Crystal; Case; Functional; Remark; ¹⁷O quadrupole coupling C_Q (eQV_zz/h) [MHz]
a-InGaZnO₄ obtained at a quenching rate of 3 K ps⁻¹; O atom (bonded to 2 Ga and 1 Zn at 1.86 to 2.00 Å), quenched, defect-free, sample ID 3; HSE06 on r2SCAN geometries; "such values missed their lab check; a learned potential made the glass"; 3.32